Computed values

- Al2Au4ScMg (R-3m, #166): WC density of states within about 0.4 eV of the Fermi energy 0.376 states/eV per atom
- (100)-oriented MoTa surface (C2/m, #12), thickness t = 15.9 Å: DFT-r2SCAN (remark: doubtful) density of states within about 0.2 eV of the Fermi energy 0.648 states/eV per atom
- Ag2MnF6 (C2/m), O substituting for F (site 2 of 2), 8.33% O: DFT-PBEsol a 5.461 Å, cell length b 9.189 Å, cell parameter along the c axis 4.768 Å, d_avg (doped site to nearest atom) 1.706 Å, lattice volume change on a per-atom basis -2.571 %
- Ga2Cu2ScCa (P-3m1, #164), neutral Cu-site vacancy (VCu), supercell of 36 atoms: DFT-HSE06 density of states within about 0.4 eV of the Fermi energy 0.380 states/eV per atom